We ran DFT-r2SCAN on MgHfCo₄ (F-43m) and found that its Hf-projected spin moment magnitude from a calculation with spin-orbit coupling is 0.36 Bohr magnetons, its Co-projected spin moment magnitude from a calculation with spin-orbit coupling is 1.57 Bohr magnetons and its total spin magnetic moment with spin-orbit coupling is 5.07 μB per formula unit.